Computed values

## MoFeNi2 (I4/mmm)
DFT-r2SCAN results
interband part of Im ε(ω) at a photon energy of 0.5 eV: 81
interband part of Im ε(ω) at a photon energy of 0.75 eV: 57
interband part of Im ε(ω) at a photon energy of 1 eV: 42
interband part of Im ε(ω) at a photon energy of 1.25 eV: 33
interband part of Im ε(ω) at a photon energy of 1.5 eV: 34
interband part of Im ε(ω) at a photon energy of 2 eV: 33

## ScZrIrAg (F-43m)
DFT-r2SCAN results
interband part of Im ε(ω) at a photon energy of 3 eV: 8.3
interband part of Im ε(ω) at a photon energy of 5 eV: 10

## RaLa2Mn2O7 (I4/mmm)
r2SCAN+U results
interband part of Im ε(ω) at a photon energy of 0.5 eV: 3.5
interband part of Im ε(ω) at a photon energy of 0.75 eV: 4.1
interband part of Im ε(ω) at a photon energy of 1 eV: 3.3
interband part of Im ε(ω) at a photon energy of 1.25 eV: 9.7
interband part of Im ε(ω) at a photon energy of 1.5 eV: 3.5
interband part of Im ε(ω) at a photon energy of 2 eV: 1.7

## Y3Sc2Rh3 (Cmcm)
DFT-r2SCAN results
interband part of Im ε(ω) at a photon energy of 3 eV: 17
interband part of Im ε(ω) at a photon energy of 5 eV: 6.6

## AuCu3-type TmTl3
DFT-r2SCAN results
interband part of Im ε(ω) at a photon energy of 0.5 eV: 144
interband part of Im ε(ω) at a photon energy of 0.75 eV: 55
interband part of Im ε(ω) at a photon energy of 1 eV: 43
interband part of Im ε(ω) at a photon energy of 1.25 eV: 35
interband part of Im ε(ω) at a photon energy of 1.5 eV: 25
interband part of Im ε(ω) at a photon energy of 2 eV: 15

## ScZrNiZn (F-43m)
DFT-r2SCAN results
interband part of Im ε(ω) at a photon energy of 3 eV: 15
interband part of Im ε(ω) at a photon energy of 5 eV: 7.4

## Ti3Nb3Al2 (Pmmm)
DFT-r2SCAN results
interband part of Im ε(ω) at a photon energy of 0.5 eV: 78
interband part of Im ε(ω) at a photon energy of 0.75 eV: 55
interband part of Im ε(ω) at a photon energy of 1 eV: 41
interband part of Im ε(ω) at a photon energy of 1.25 eV: 36
interband part of Im ε(ω) at a photon energy of 1.5 eV: 33
interband part of Im ε(ω) at a photon energy of 2 eV: 29

## TiTaSe4 (P2/m)
r2SCAN+rVV10 results
interband part of Im ε(ω) at a photon energy of 3 eV: 4.7
interband part of Im ε(ω) at a photon energy of 5 eV: 8.8

## Hf2Ni2Sb (P4/mbm)
DFT-r2SCAN results
interband part of Im ε(ω) at a photon energy of 0.5 eV: 23
interband part of Im ε(ω) at a photon energy of 0.75 eV: 38
interband part of Im ε(ω) at a photon energy of 1 eV: 56
interband part of Im ε(ω) at a photon energy of 1.25 eV: 43
interband part of Im ε(ω) at a photon energy of 1.5 eV: 28
interband part of Im ε(ω) at a photon energy of 2 eV: 23

## SrAu2SnGe (P4/nmm)
DFT-r2SCAN results
interband part of Im ε(ω) at a photon energy of 3 eV: 13
interband part of Im ε(ω) at a photon energy of 5 eV: 6.0

## Ti6O2N (P-31m)
DFT-r2SCAN results
interband part of Im ε(ω) at a photon energy of 3 eV: 16
interband part of Im ε(ω) at a photon energy of 5 eV: 6.7

## Y3Ru2Sn7 (Cmmm)
DFT-r2SCAN results
interband part of Im ε(ω) at a photon energy of 3 eV: 16
interband part of Im ε(ω) at a photon energy of 5 eV: 9.9

## Sc4Al3Sn (Pmm2)
DFT-r2SCAN results
interband part of Im ε(ω) at a photon energy of 0.5 eV: 55
interband part of Im ε(ω) at a photon energy of 0.75 eV: 31
interband part of Im ε(ω) at a photon energy of 1 eV: 20
interband part of Im ε(ω) at a photon energy of 1.25 eV: 18
interband part of Im ε(ω) at a photon energy of 1.5 eV: 17
interband part of Im ε(ω) at a photon energy of 2 eV: 14

## Nb14WIr (Cmmm)
DFT-r2SCAN results
interband part of Im ε(ω) at a photon energy of 3 eV: 19
interband part of Im ε(ω) at a photon energy of 5 eV: 20

## PtAg5Au4 (P4/mmm)
DFT-r2SCAN results
interband part of Im ε(ω) at a photon energy of 0.5 eV: 87
interband part of Im ε(ω) at a photon energy of 0.75 eV: 29
interband part of Im ε(ω) at a photon energy of 1 eV: 19
interband part of Im ε(ω) at a photon energy of 1.25 eV: 11
interband part of Im ε(ω) at a photon energy of 1.5 eV: 8.7
interband part of Im ε(ω) at a photon energy of 2 eV: 7.0

## PdCuZn3 (Pnma)
DFT-r2SCAN results
interband part of Im ε(ω) at a photon energy of 3 eV: 9.6
interband part of Im ε(ω) at a photon energy of 5 eV: 6.1